First-principles data

We ran transition-state theory on r2SCAN+rVV10 on the reaction AlCl3 → AlCl* + Cl* + Cl* on clean (110) surface of molybdenum (1.12 nm² cell, gas at 10 Pa) (remark: this method missed its lab check on sticking probabilities; an upper limit; no saddle was found) and found that its log10 of the net turnover frequency in s⁻¹ at 150 °C, neglecting competing reactions is 4.3, its log10 of the net turnover frequency in s⁻¹ at 250 °C, neglecting competing reactions is 4.3, its log10 of the net turnover frequency in s⁻¹ at 350 °C, neglecting competing reactions is 4.3 and its log10 of the net turnover frequency in s⁻¹ at 450 °C, neglecting competing reactions is 4.2.